elementary step Ir(acac)(CO)2(ads) → Ir(CO)2(ads) + acac(ads) on NH-precovered Ir(111) (3.7 NH/nm²), 1.61 nm² cell, acac: acetylacetonate / r2SCAN+rVV10//rev-vdW-DF2 (remark: the same calculation in rev-vdW-DF2 missed its lab check on clean surfaces' barriers; the layer has a lower arrangement that the search missed; the barrier may be far too high, as the path may not begin at the reactant's lowest pose; the layer rearranges into a higher form than its reference, and a lower one may exist; the search may have missed a lower arrangement of the layer; DFT didn't follow the whole path) / forward barrier Ea,fwd, referenced to the adsorbed reactant: 1.49 eV / apparent activation barrier, referenced to the gas-phase reactant: -1.70 eV / change in transition-state energy from the clean surface, with both energies relative to the gas: 0.70 eV
formation of CH3N(CH2)NH2* and H* from (CH3)2NNH2* on the Mo(110) slab with Cp preadsorbed at a surface density of 2.3 nm⁻², in-plane cell area 1.75 nm² / rev-vdW-DF2 (remark: this method missed its lab check on clean surfaces' barriers) / forward barrier Ea,fwd, referenced to the adsorbed reactant: 0.39 eV
the reaction CCCHO* → CHCC* + O* on Rh(100) / RPBE//rev-vdW-DF2 / forward barrier Ea,fwd, referenced to the adsorbed reactant: 1.29 eV
the reaction AlH(CH3)Cl* → AlH(CH3)* + Cl* on Al-terminated Ni2Al3(10-11) / r2SCAN+rVV10//rev-vdW-DF2 (remark: the same calculation in rev-vdW-DF2 missed its lab check; an earlier saddle may be higher) / forward barrier Ea,fwd, referenced to the adsorbed reactant: 0.16 eV / apparent activation barrier, referenced to the gas-phase reactant: -2.28 eV
reaction Al(dmap)* → Al* + dmap* on Al-terminated NiAl(100), dmap: 1-dimethylamino-2-propoxide / optB88-vdW//rev-vdW-DF2 (remark: the same calculation in rev-vdW-DF2 missed its lab check; DFT didn't follow the whole path) / forward barrier Ea,fwd, referenced to the adsorbed reactant: 0.93 eV
SiH3N(CH3)2* → SiH2N(CH3)2* + H* step on Si-terminated CoSi2(111) at a CO precoverage of 3.6 nm⁻², in-plane cell area 1.12 nm² / RPBE//rev-vdW-DF2 (remark: the reactant is unbound in this method, so this means little) / forward barrier Ea,fwd, referenced to the adsorbed reactant: 0.66 eV
Ni(CH2CHCH2)2(ad) → Ni(CH2CHCH2)(CH2CHCH)(ad) + H(ad) on Ni/Si-terminated NiSi(111) precovered with 5.2 × 10¹⁴ I atoms/cm², in-plane cell area 1.16 nm² / optB88-vdW//rev-vdW-DF2 (remark: the same calculation in rev-vdW-DF2 missed its lab check on clean surfaces' barriers; the layer rearranges into a higher form than its reference, and a lower one may exist) / forward barrier Ea,fwd, referenced to the adsorbed reactant: 1.07 eV / apparent activation barrier, referenced to the gas-phase reactant: 0.22 eV / change in transition-state energy from the clean surface, with both energies relative to the gas: 2.26 eV
reaction NiCp(NO)* → Ni(cyclo[CCHCHCHCH])(NO)* + H* on Si-terminated NiSi2(111) precovered with 15.6 Si per nm², in-plane cell area 1.15 nm² / rev-vdW-DF2 (remark: this method missed its lab check on clean surfaces' barriers; the surface itself rearranges) / forward barrier Ea,fwd, referenced to the adsorbed reactant: 1.93 eV / apparent activation barrier, referenced to the gas-phase reactant: 0.53 eV / change in transition-state energy from the clean surface, with both energies relative to the gas: 0.80 eV
the reaction Ru(dmbd)(CO)2* → Ru(CO)2* + dmbd* on Al/Ru-terminated RuAl(110), dmbd: 2,3-dimethylbutadiene / rev-vdW-DF2 (remark: this method missed its lab check; the saddle is mainly another motion than the bond's breaking) / forward barrier Ea,fwd, referenced to the adsorbed reactant: 1.10 eV
surface reaction CHC_ads → C2_ads + H_ads on Ru(10-15) with 8.9 × 10¹⁴ cm⁻² of preadsorbed O, in-plane cell area 1.35 nm² / r2SCAN+rVV10//rev-vdW-DF2 (remark: the same calculation in rev-vdW-DF2 missed its lab check on clean surfaces' barriers; the layer rearranges into a higher form than its reference, and a lower one may exist; the search may have missed a lower arrangement of the layer) / forward barrier Ea,fwd, referenced to the adsorbed reactant: 0.85 eV / reverse reaction barrier with respect to separately adsorbed products: 0.21 eV / change in transition-state energy from the clean surface, with both energies relative to the gas: 1.52 eV
SiH3Cl* dissociation to SiH2Cl* and H* on the Co/Si-terminated CoSi(100) surface with 13.7 preadsorbed Si atoms per nm², in-plane cell area 1.17 nm² / optB88-vdW//rev-vdW-DF2 (remark: the same calculation in rev-vdW-DF2 missed its lab check on clean surfaces' barriers) / forward barrier Ea,fwd, referenced to the adsorbed reactant: 0.65 eV / reverse reaction barrier with respect to separately adsorbed products: 1.64 eV / apparent activation barrier, referenced to the gas-phase reactant: 0.22 eV
SiF2(CH3)2* dissociation to SiF(CH3)2* + F* at the (111) surface of platinum / r2SCAN+rVV10//rev-vdW-DF2 (remark: the same calculation in rev-vdW-DF2 missed its lab check) / forward barrier Ea,fwd, referenced to the adsorbed reactant: 1.17 eV / apparent activation barrier, referenced to the gas-phase reactant: 0.63 eV
SiCl3F(ads) → SiCl2F(ads) + Cl(ads) on C54-TiSi2(131) (Si/Ti termination, a < b < c) / RPBE//rev-vdW-DF2 (remark: the reactant is unbound in this method, so this means little) / forward barrier Ea,fwd, referenced to the adsorbed reactant: 0.28 eV
reaction hfac* → CF2C(O)CHC(CF3)O* + F* on Al/Cu-terminated η2-CuAl(001) (axes b < c < a), hfac: hexafluoroacetylacetonate / RPBE//rev-vdW-DF2 / forward barrier Ea,fwd, referenced to the adsorbed reactant: 0.06 eV
dissociation of adsorbed SiClI into SiI* and Cl* on Si-terminated Mo5Si3(110) / RPBE//rev-vdW-DF2 / forward barrier Ea,fwd, referenced to the adsorbed reactant: 0.82 eV
reaction SiBrI2* → SiI2* + Br* on Si-terminated ZrSi2(021) (axes c < a < b) / optB88-vdW//rev-vdW-DF2 (remark: the same calculation in rev-vdW-DF2 missed its lab check) / forward barrier Ea,fwd, referenced to the adsorbed reactant: 0.44 eV
reaction Cu(hfac)2* → Cu(hfac)* + hfac* on Al-terminated θ-CuAl2(001) precovered with 21.9 Cu per nm², 1.83 nm² cell, hfac: hexafluoroacetylacetonate / rev-vdW-DF2 (remark: this method missed its lab check on clean surfaces' barriers; the surface itself rearranges; the layer rearranges into a lower form than its reference; it may split as it lands; counts from the reactant's rearranged layer; the layer is metastable; only an estimate, as no saddle converged) / forward barrier Ea,fwd, referenced to the adsorbed reactant: 0.46 eV
SiHCl3* → SiCl3* + H* step on Si-terminated NbSi2(10-12) at a CH3O precoverage of 3.9 nm⁻², in-plane cell area 1.53 nm² / RPBE//rev-vdW-DF2 (remark: it may split as it lands; the saddle is mainly another motion than the bond's breaking; the reactant is unbound in this method, so this means little) / forward barrier Ea,fwd, referenced to the adsorbed reactant: 0.52 eV
SiH2I2* → SiHI2* + H* on I-precovered, Si-terminated Mo3Si(110) (5.9 I/nm²), in-plane cell area 1.35 nm² / r2SCAN+rVV10//rev-vdW-DF2 (remark: the same calculation in rev-vdW-DF2 missed its lab check on clean surfaces' barriers; the layer rearranges into a higher form than its reference, and a lower one may exist) / forward barrier Ea,fwd, referenced to the adsorbed reactant: 1.14 eV / reverse reaction barrier with respect to separately adsorbed products: 0.43 eV
the reaction Ta(NH3)Cp(CO)* → Ta(NH3)(Cp)* + CO* on N-terminated ε-TaN(10-11) / rev-vdW-DF2 (remark: this method missed its lab check) / forward barrier Ea,fwd, referenced to the adsorbed reactant: 0.79 eV
reaction Mo((CH3)3CN)2(N(CH3)2)2* → Mo(CH3C(CH2)(CH3)N)((CH3)3CN)(N(CH3)2)2* + H* on Mo/Si-terminated tetragonal MoSi2(110) / RPBE//rev-vdW-DF2 (remark: the reactant is unbound in this method, so this means little) / forward barrier Ea,fwd, referenced to the adsorbed reactant: 1.04 eV
surface reaction WF6_ad → WF5_ad + F_ad on Si-terminated WSi2(112) (tetragonal phase) in the presence of 6.4 coadsorbed Cl per nm², in-plane cell area 1.24 nm² / rev-vdW-DF2 (remark: this method missed its lab check on clean surfaces' barriers; the surface itself rearranges; the layer has a lower arrangement that the search missed; may include a further rebuilding of the surface) / forward barrier Ea,fwd, referenced to the adsorbed reactant: 0.59 eV
reaction Hf(CH3)2Cp2* → Hf(CH3)2(Cp)* + (Cp)* on Hf/N-terminated HfN(100) / rev-vdW-DF2 (remark: this method missed its lab check; an adsorbed state has a lower form, perhaps behind a barrier; the saddle is mainly another motion than the bond's breaking) / forward barrier Ea,fwd, referenced to the adsorbed reactant: 0.99 eV